{"formula": "clean Ru(10-10) surface", "case": "MoO2Cl2 adsorbed on a full inhibitor layer of aniline (bound by aniline → C6H6N* + ½ H2; 3.3 per nm²), 0.92 nm² supercell", "xc": "r²SCAN+rVV10", "remark": "r2SCAN+rVV10's magnetism here may be an artefact; the inhibitors move aside, over an unknown barrier", "shortest distance from the molecule's O to the surface's Ru [Å]": 1.98, "shortest distance from the molecule's Mo to the surface's Ru [Å]": 2.67, "shortest distance from the molecule's Mo to an inhibitor's N [Å]": 2.04, "height of the precursor's Mo above the undisturbed layer's top heavy atom [Å]": -2.9, "net Bader charge of the adsorbed molecule [e]": -1.22}